When a freestanding Hf0.5Zr0.5O2 membrane with (101) faces and 7 cation layers, derived from the polar oIII polymorph (Pca2_1) (clean slab, c as the polar axis, Hf layers alternating with Zr layers) is calculated with r2SCAN+rVV10 (remark: not checked against measurements), the effective coordination number in cation layer 7 (counted from the polarization's positive face) is 4.8.